Compound & System & Functional & Remark & Isotropic ⁶⁷Zn hyperfine coupling [MHz] & Principal ⁶⁷Zn hyperfine value (smallest in size) [MHz] & Principal ⁶⁷Zn hyperfine value (middle in size) [MHz] & Principal ⁶⁷Zn hyperfine value (largest in size) [MHz] \\
\hline
a-In–Ga–Zn–O with cation ratio In:Ga:Zn = 1:3:6 & Zn atom (neighbours O at 1.91, 1.92, 2.06 and 2.29 Å; nearest metal Ga at 2.95 Å; 4.7 Å from the defect) at an O vacancy (charge +1; the missing O was bonded to 1 Ga and 3 Zn; nearest metals Ga at 1.8 Å, Zn at 1.9 Å, Zn at 2.3 Å, Zn at 2.7 Å and Zn at 3.0 Å) & HSE06 on r2SCAN geometries & not checked against measurements; a learned potential made the glass; the isotropic part lacks core polarization; this form is never the stable one in HSE06 & 13.0 & 12.5 & 12.6 & 13.7 \\